Simulation summary

HSE run on Au2 Ba1 Ge1 Se4 in C222_1 finished: computed band gap = 1.30 eV
r²SCAN+rVV10 run on BaScPd2 in Pmmn finished: ρ = 6.30 g/cm3, energy above the convex hull of competing phases = 122 meV/atom, cohesive energy (E_coh) = 4.44 eV/atom, total density of states (TDOS) at E_F = 0.56 per eV per atom
r²SCAN run on Sr2LaBiO6 in P21/c finished: r2SCAN-BTE phonon thermal conductivity at 300 K, maximised over all directions = 2.15 W m⁻¹ K⁻¹
r²SCAN+rVV10 run on bismuth platinum telluride (BiPt2Te3) in P-3m1 finished: ρ = 10.71 g/cm3, energy above the convex hull of competing phases = 4 meV/atom, cohesive energy (E_coh) = 4.11 eV/atom, total density of states (TDOS) at E_F = 0.402 per eV per atom
r²SCAN run on iron distannide in I4/mcm, (312) surface plane finished: surface formation energy = 0.86 J/m2
HSE run on ordered ZnSe0.875S0.125 in F-43m finished: formation energy per atom = -0.88 eV/atom
r²SCAN run on CoZr2Se4 in C2/m finished: minimum plasma frequency over all directions = 1.28 eV, plasma frequency maximized over polarization directions = 3.16 eV, a-axis plasma energy ħω_p = 1.70 eV, plasma frequency ω_p along b = 3.16 eV, plasma frequency ω_p along c = 2.98 eV, r.m.s. velocity on the Fermi surface = 3.90 10⁵ m/s
r²SCAN run on ordered Ga0.5Al0.5Te in P-6m2 finished: computed smallest valence-to-conduction band separation at the same k-point = 1.55 eV
r²SCAN run on intermetallic Pd13Zn3 in Amm2 finished: energy width of the hyperbolic regime = 0.00 eV, C* value in CIELAB colour space = 5, lightness L* = 84, CIE a* = 1, CIE 1976 colour parameter b* = 5, lowest principal plasma energy = 4.22 eV
optB86b-vdW run on yttrium nitride (Y3N2) in R-3m finished: total magnetic moment per atom = 0.00 μ_B/atom
r²SCAN, for the best-conducting or the mean polarisation run on intermetallic SrMg2Cu9 in P6_3/mmc finished: lowest plasmon excitation energy (polarization-averaged or polarized along the best-conducting direction) = 9.41 eV
r²SCAN run on fcc strontium finished: formation energy per atom = 0.01 eV/atom
HSE run on Bi1 F1 Se2 Sr1 in P2_1/m finished: computed smallest valence-to-conduction band separation at the same k-point = 0.98 eV
r²SCAN run on CeTiGe in I4/mmm finished: modulus of elasticity in shear = 48 GPa, elastic modulus (E) = 119 GPa
r²SCANh run on Li2Ti4O9 in P-3c1 finished: computed smallest valence-to-conduction band separation at the same k-point = 4.43 eV, ρ = 3.88 g/cm3, energy above the convex hull of competing phases = 7 meV/atom
r²SCAN run on Sc4Pt2In5 in Pbam finished: formation energy per atom = -0.79 eV/atom
HSE run on Ca2 O8 P2 Sr1 in R-3 finished: formation energy per atom = -2.98 eV/atom
vdW-DF3-opt2 run on Ba2Mg in I4/mmm finished: formation energy per atom = -0.06 eV/atom
at 0 K, r²SCAN run on ordered Mg0.75Zn0.25Te in P-43m finished: largest linear electro-optic coefficient at constant strain = 2.31 pm/V, maximum clamped n³r/ε (ε along the applied field) = 3.76 pm/V, clamped (n³r)_max = 30.4 pm/V
r²SCAN run on zincblende magnesium telluride finished: high-frequency dielectric constant ε_∞ (r2SCAN) = 4.97
r²SCAN run on sodium strontium bromide (Na6SrBr8) in Fm-3m finished: computed smallest valence-to-conduction band separation at the same k-point = 4.99 eV
Eliashberg theory (on r²SCAN's linear response, with PBEsol's spin-orbit correction) run on Ta5W4 in I4/mmm finished: λ⟨ω²⟩ (r2SCAN, with any SOC correction) = 126 meV², electron-phonon-coupling-weighted log-average phonon energy = 15.8 meV
derived from AMSET without the carriers' screening of phonons (r²SCAN's bands fitted to HSE06's, with spin-orbit coupling), and from the phonons' Boltzmann equation (r²SCAN+rVV10) run on ordered Mg0.5Zn0.5Te in P-4m2 finished: figure of merit zT at 600 K and optimal electron doping, with κ_l scaled from its 300 K value = 0.067
r²SCANh, of the electrons alone, at long wavelengths run on O8 Rb2 W1 in R-3c finished: birefringence = 0.010, real part of the refractive index = 1.585
r²SCAN run on intermetallic Mn8Ir in I4/mmm finished: maximum local magnetic moment = 3.79 Bohr magnetons, volume magnetization μ_0M = 0.00 T, magnitude of the spin polarization at the Fermi level = 0.00 %, energy advantage of parallel spin alignment over the best alternative arrangement = -269 meV per magnetic atom
r²SCAN+rVV10 run on Ag2HfTe3 in C2/m finished: modulus of elasticity in shear = 19 GPa, elastic modulus (E) = 50 GPa
r²SCAN+rVV10 run on disilver selenide in Pnma finished: modulus of elasticity in shear = 16 GPa, elastic modulus (E) = 46 GPa
GGA-PBEsol run on lanthanum ruthenium silicide (LaRu2Si2) in I4/mmm finished: formation energy per atom = -0.89 eV/atom
HSE run on TiSn9O20 in Cmmm finished: computed band gap = 3.07 eV
r²SCAN+rVV10 run on Ca3 N1 Sb1 in P6_3/mmc finished: modulus of elasticity in shear = 45 GPa, elastic modulus (E) = 106 GPa
GGA-PBEsol run on scandium zirconium nitride (ScZr2N3) in Immm finished: electron-phonon-coupling-weighted log-average phonon energy = 38.7 meV, clean-limit London penetration depth = 34 nm, intrinsic coherence length ξ_0 = 441 nm, spread of SC gap Δ(k) over the FS = 57 %, λ⟨ω²⟩ = 991 meV²
Boltzmann equation in r²SCAN+U run on nickel tantalum oxide (NiTaO3) in P-1 finished: r2SCAN+U coherence fraction κ_C/(κ_P + κ_C) at 300 K = 8.79 %, mode-averaged phonon linewidth normalized by frequency at 300 K in r2SCAN with a Hubbard U correction = 3.1 %